Calculated properties

harmonic transition-state theory on r²SCAN+rVV10//rev-vdW-DF2 run on splitting of surface-bound SiH2I2 into surface-bound SiH2I and I on the Co/Si-terminated (100) face of CoSi already carrying 3.4 CH2CHCH2 adsorbates per square nanometer, 1.17 nm² cell (remark: the same calculation in rev-vdW-DF2 missed its lab check on clean surfaces' barriers; the barrier may be too high, as the path starts above the reactants' lowest state; the layer rearranges into a higher form than its reference, and a lower one may exist; the slab's lower magnetic state isn't used) finished: decadic logarithm of the reactive sticking coefficient at 300 °C in the absence of blocking by the layer = 0.0
r²SCAN-D4/SMD//B3LYP-D4 with no outer waters run on the aqueous conversion of [Hf(C2H3O2)2(H2O)4]²⁺ (dodecahedral, singlet, ligand bound by 4 carboxyl O) to [Hf(C2H3O2)2(H2O)6]²⁺ (dodecahedral, singlet, ligand bound by 2 carboxyl O), balanced by liquid water; ligand, in any protonation state: acetate (remark: not checked against measurements) finished: ΔG°(25 °C) = 24.1 kJ mol⁻¹
LC-ωPBE-D3(BJ)/SMD//B3LYP-D4 run on the aqueous cleavage of the Si-N bond of Si(CH2SiH3)(OH)2-NHSiH3 (a cluster model of SiCN) by HF2⁻ with NH4⁺, 3 further explicit waters, etchant at 1 mol/L, its parts already together, associative path (remark: this method missed its lab check) finished: Gibbs free energy of the reactant complex relative to the separated reactants at 25 °C = 13.6 kJ mol⁻¹, first transition-state free energy referenced to the reactants at infinite separation (silicon–fluorine bond formation, 25 °C) = 60.5 kJ mol⁻¹, free energy ΔG of the reaction intermediate referenced to infinitely separated reactants (adduct, 25 °C) = 9.8 kJ mol⁻¹, ΔG(isolated reactants → transition state 2) for cleavage of the Si–N bond at 25 °C = 18.1 kJ mol⁻¹, free energy of the product complex with respect to the isolated reactants at 25 °C = -19.7 kJ mol⁻¹
HSE06 ΔSCF on r²SCAN geometries run on amorphous In-Ga oxide (In:Ga = 2:1), O atom (of a hydroxyl; neighbours In at 2.16 Å (which has 5 O), In at 2.21 Å (6 O); H at 0.971 Å; 0.97 Å from the defect) at interstitial H (charge -1; as a hydroxyl; nearest metals In at 2.8 Å, In at 2.9 Å, Ga at 2.9 Å, In at 3.0 Å and In at 3.1 Å) (remark: a learned potential made the glass; metals trap two of the electrons, and in HSE06 such forms are almost never as stable as charge +1; includes a lasting rearrangement of the glass; without the cell's charged background, about 0.2 eV higher per unit of positive charge) finished: O 1s core-level binding energy shift relative to the O average in the defect-free film = 1.39 eV
HISS run on one Cl atom replacing one O atom in amorphous In-Ga-Zn oxide (In:Ga:Zn atomic ratio 1:1:2), at an O site originally bonded to Zn at 1.93 Å, Zn at 2.01 Å, In at 2.08 Å, Zn at 2.11 Å (remark: a learned potential made the glass; not checked against measurements; one site in one model; one of its charges may have a lower form; the ion has left its site, so it's more like an interstitial near a neutral vacancy; includes a lasting rearrangement of the glass) finished: (-1/+1) transition level below the conduction band = -0.12 eV
r²SCAN on HSE06 geometries run on monoclinic HfO2 (P21/c), La on Hf's site next to Zr on Hf's site, charge +2, spin 3/2, about C1 symmetry, nucleus: O with 2 Hf at 2.05 to 2.11 Å, 1 O at 2.10 Å and 1 La at 2.34 Å, 6.03 Å from the atom with the most spin (remark: in a test radical the isotropic part was over 25% off the all-electron value) finished: isotropic ¹⁷O hyperfine constant A_iso = -26.0 MHz, anisotropic ¹⁷O hyperfine coupling constant b (A∥ = a + 2b) = -25.6 MHz
PBEsol ΔSCF on HSE06 geometries run on SiO2/Si(001) stack compressed biaxially by 1.5%, Si atom (bonded to 4 O at 1.61 to 1.62 Å; bonded to the added O; 4.7 Å into the amorphous SiO2 from the interface) at interstitial O (charge -1; spin moment 1 μB; 4.1 Å into the amorphous SiO2 from the interface) in a stack (remark: atoms' shifts narrowly missed their lab check; one small model of the interface; the mean of any spin-split line; includes a wider rearrangement of the stack; atoms move off their sites; a lower structure may be missing; the frozen core made Si's shifts 12% too large in test molecules; not converged with the cell's size) finished: Si 2p core-level shift relative to the same atom in the defect-free structure = -0.33 eV
PBEsol run on polar orthorhombic (Pca21) Hf0.5Zr0.5O2 with Y on 12.5% of the cation sites and compensating vacancies on 3.12% of the O sites, clamped to the polar phase's (111) plane at -2% biaxial strain, in its own lowest orientation, one quasi-random Hf14Zr14Y4O62 cell (remark: not checked against measurements) finished: shortest cell edge in the pseudocubic setting = 5.060 Å, intermediate pseudocubic lattice constant = 5.095 Å, length of the longest pseudocubic cell edge = 5.199 Å